* NbSi2 (P6222), randomly placed Nb vacancies, 12.2 per 100 lattice sites, or 37% of the Nb sites: DFT-PBEsol typical nearest-neighbour Nb–Nb separation 3.14 Å, typical nearest-neighbor distance from Nb to Si 2.58 Å, typical nearest-neighbour Si–Si separation 2.50 Å